Calculations on La2ZrSeS4 (Pbam) with r2SCAN+rVV10 yield a magnetic moment per atom of 0.00 Bohr magnetons per atom.

Calculations on Mn3FeSe5 (Cm, #8) with r²SCAN yield a magnetic moment per atom of 0.00 Bohr magnetons per atom.

With PBE, we obtain for CsCl-type LiPd (Pm-3m, #221) a magnetic moment per atom of 0.00 Bohr magnetons per atom.

With PBE, we obtain for thortveitite-type cadmium pyroarsenate (C2/m, #12) a magnetic moment per atom of 0.00 Bohr magnetons per atom.

Calculations on CuFeBr4 (P-42c, #112) with HSE06 yield a magnetic moment per atom of 0.00 Bohr magnetons per atom.

With r2SCAN+U, we obtain for LiBeVO4 (I212121) a magnetic moment per atom of 0.00 Bohr magnetons per atom.

Calculations on CsAu5Se3 (Ibam, #72) with PBE yield a magnetic moment per atom of 0.00 Bohr magnetons per atom.

Calculations on Re3Ru2Be (P-62m, #189) with r²SCAN yield a magnetic moment per atom of 0.00 Bohr magnetons per atom.

Calculations on nickel sulfarsenide (P213, #198) with r²SCAN (remark: the magnetic order is undecided) yield a magnetic moment per atom of 0.13 Bohr magnetons per atom.

With PBE+U, we obtain for cesium tetrachlorochromate(II) (Cmce, #64) (remark: the magnetic order is undecided) a magnetic moment per atom of 0.57 Bohr magnetons per atom.

With r²SCAN, we obtain for ScBe4Al (F-43m, #216) a magnetic moment per atom of 0.00 Bohr magnetons per atom.

With r²SCAN, we obtain for C15 SrPd2 a magnetic moment per atom of 0.00 Bohr magnetons per atom.

With HSE06, we obtain for Ba4Sr2Ta2O11 (Cm, #8) a magnetic moment per atom of 0.00 Bohr magnetons per atom.

Calculations on Cu2GaSiPS3 (Pmn21, #31) with r²SCAN yield a magnetic moment per atom of 0.00 Bohr magnetons per atom.

With r²SCAN, we obtain for NaCuFe2Se4 (Cm, #8) a magnetic moment per atom of 0.00 Bohr magnetons per atom.

Calculations on TiTc2 (I4/mmm, #139) with r²SCAN yield a magnetic moment per atom of 0.00 Bohr magnetons per atom.

Calculations on K2NiCl6 (R-3m, #166) with r2SCAN+rVV10 yield a magnetic moment per atom of 0.00 Bohr magnetons per atom.

Calculations on La2CuCoO6 (R-3, #148) with r2SCAN+rVV10 yield a magnetic moment per atom of 0.20 Bohr magnetons per atom.

Calculations on alpha-Cs2MoO4 (Pnma) with r2SCANh yield a magnetic moment per atom of 0.00 Bohr magnetons per atom.

Calculations on Rb2PdBr5 (P4/mmm, #123) with HSEsol yield a magnetic moment per atom of 0.00 Bohr magnetons per atom.

Calculations on Ti2Co (Fd-3m) with r²SCAN yield a magnetic moment per atom of 0.00 Bohr magnetons per atom.

With r2SCAN+rVV10, we obtain for Rb2TaBr4F2 (C2/m, #12) a magnetic moment per atom of 0.00 Bohr magnetons per atom.

Calculations on CuV4Te4 (I4/m) with PBEsol yield a magnetic moment per atom of 0.00 Bohr magnetons per atom.

Calculations on Ba2TeBrCl2 (I4/mmm, #139) with r²SCAN yield a magnetic moment per atom of 0.00 Bohr magnetons per atom.

With r²SCAN, we obtain for U3SnN (Pm-3m, #221) a magnetic moment per atom of 1.99 Bohr magnetons per atom.

With r²SCAN, we obtain for RbLaNb2O7 (P4/mmm, #123) a magnetic moment per atom of 0.00 Bohr magnetons per atom.

Calculations on TaMoC2 (R-3m, #166) with r²SCAN yield a magnetic moment per atom of 0.00 Bohr magnetons per atom.

With r²SCAN, we obtain for LiAg2VS4 (P-42m) a magnetic moment per atom of 0.00 Bohr magnetons per atom.

With r²SCAN, we obtain for KSbO3 (I4132) a magnetic moment per atom of 0.00 Bohr magnetons per atom.

Calculations on CsPt3Bi3 (P-3m1) with r2SCAN+rVV10 yield a magnetic moment per atom of 0.00 Bohr magnetons per atom.

Calculations on ScRh2P (Pnma, #62) with PBE yield a magnetic moment per atom of 0.00 Bohr magnetons per atom.

With PBEsol, we obtain for MnHg8O (C2/m, #12) a magnetic moment per atom of 0.00 Bohr magnetons per atom.